ordered Si$_{0.5}$Ge$_{0.5}$ (space group #45) by PET-MAD-S 1.6 (machine-learned potential) => energy of mixing from Si and Ge in the Ia-3 structure 16.30 meV/atom
BiRuO$_3$ (space group #161), neutral Ru vacancy ($\mathrm{V_{Ru}}$), 30-atom cell, from the pure elements by GGA-PBEsol => formation energy -0.40 eV
Mg5S4Se (space group I-4m2), P substituting for S (site 2 of 2), 12.5% P by GGA-PBEsol => largest spin moment on one atom 0.293 μB
Ga$_6$As$_3$PSb$_2$ (space group #1) by GGA-PBEsol => density 5.289 g/cm³, mean distance to the nearest neighbour 2.444 Å, lattice constant a 7.065 Å, lattice constant b 7.066 Å, lattice constant c 7.066 Å, mean distance from As to its 4 nearest neighbours 2.464 Å
CdSn$_3$O$_4$ (space group #38) by SevenNet-0 (machine-learned potential) (remark: doubtful: it includes the strain energy of another functional's geometry) => formation energy -1.21 eV/atom
ordered Ta$_{0.5}$Nb$_{0.5}$WSe$_{1.5}$S$_{2.5}$ (space group #6) by PBE+D3(BJ) => density of states within about 0.4 eV of the Fermi level 0.365 states/eV per atom, energy of mixing from TaNbW2Se8 and TaNbW2S8 in the Pmm2 structure -3.481 meV/atom
SrSi$_2$ (space group #164), (11-20)-oriented surface, 4.0 Å film by vdW-DF-cx (remark: doubtful) => density of states within about 0.2 eV of the Fermi level 0.388 states/eV per atom
Cr3Si-type Mo$_3$Si, substitutional Zn impurity at the Si site ($\mathrm{Zn_{Si}}$), 1 in 8 by GGA-PBE => density of states within about 0.4 eV of the Fermi level 0.492 states/eV per atom